Simulation summary

formula; case; functional; remark; result
aqueous SiF3-OSi(OH)3 + F⁻ reaction (Si–O cleavage, SiO2 cluster model); microsolvated by 6 extra waters, 1 mol/L etchant, associative route; r2SCAN-D4/SMD//B3LYP-D4; this method missed its lab check; "free energy of the adduct INT4 relative to the isolated reactants at 25 °C -35.5 kJ mol⁻¹; ΔG(TS5, Si-O breaking) at 25 °C relative to separated reactants -24.2 kJ mol⁻¹; Gibbs energy ΔG of the post-reactive complex relative to the reactants at infinite separation (25 °C) -39.6 kJ mol⁻¹"
aqueous F⁻-induced Si–Si bond cleavage in SiF3–SiF3, a cluster model for silicon; microsolvated by 3 extra waters, 1 mol/L etchant, associative route; ωB97M-V/SMD//B3LYP-D4; this method missed its lab check; "G(INT4) − G(separated reactants), bond broken, new group on the center, 25 °C -45.9 kJ mol⁻¹; Gibbs energy ΔG of the post-reactive complex relative to the reactants at infinite separation (25 °C) -171.8 kJ mol⁻¹"
the aqueous cleavage of the Si-N bond of SiF3-NHSiF3 (a cluster model of silicon nitride) by water (helped by H3PO4); 3 further explicit waters, etchant at 1 mol/L, associative path; LC-ωPBE-D3(BJ)/SMD//B3LYP-D4; this method missed its lab check; "free energy of the adduct INT4 relative to the isolated reactants at 25 °C -17.2 kJ mol⁻¹; ΔG_TS5 vs. separate reactants (Si-O breaking, H transfer, 25 °C) 23.3 kJ mol⁻¹; relative free energy ΔG of the adduct IM5 at 25 °C (separated reactants taken as zero) 7.7 kJ mol⁻¹; ΔG(TS6, Si–N cleavage) vs. separated reactants at 25 °C 11.9 kJ mol⁻¹; Gibbs energy ΔG of the post-reactive complex relative to the reactants at infinite separation (25 °C) -25.2 kJ mol⁻¹"
the aqueous cleavage of the Ge-O bond of GeF3-OSi(OH)3 (a cluster model of a silicate of Ge) by HF with H3O⁺; 3 further explicit waters, etchant at 1 mol/L, its parts already together, associative path; ωB97M-V/C-PCM//B3LYP-D4; this method missed its lab check; "free energy of the adduct INT4 relative to the isolated reactants at 25 °C 7.9 kJ mol⁻¹; ΔG(TS5, Ge-O breaking) at 25 °C relative to separated reactants 21.4 kJ mol⁻¹; Gibbs energy ΔG of the post-reactive complex relative to the reactants at infinite separation (25 °C) 8.2 kJ mol⁻¹"
aqueous Si(OH)F2-OSiH3 + F⁻ reaction (Si–O cleavage, SiO2 cluster model); microsolvated by 4 extra waters, 1 mol/L etchant, associative route; DLPNO-CCSD(T)/CBS//B3LYP-D4 plus ωB97M-V/SMD solvation; this method missed its lab check; "free energy of the adduct INT4 relative to the isolated reactants at 25 °C 36.9 kJ mol⁻¹; ΔG(TS5, Si-O breaking) at 25 °C relative to separated reactants 34.9 kJ mol⁻¹; Gibbs energy ΔG of the post-reactive complex relative to the reactants at infinite separation (25 °C) -5.6 kJ mol⁻¹"
hydrolytic cleavage of the silicon–oxygen bond of the SiO2 model compound SiF3-OSi(OH)3 by H3O⁺ in aqueous acid; microsolvated by 2 extra waters, 1 mol/L etchant, associative route; ωB97M-V/C-PCM//B3LYP-D4; "this method missed its lab check; probably too high, as the hydronium must stay beside the bond"; "free energy of the adduct INT4 relative to the isolated reactants at 25 °C 64.0 kJ mol⁻¹; ΔG(TS5, Si-O breaking) at 25 °C relative to separated reactants 73.4 kJ mol⁻¹; Gibbs energy ΔG of the post-reactive complex relative to the reactants at infinite separation (25 °C) 47.8 kJ mol⁻¹"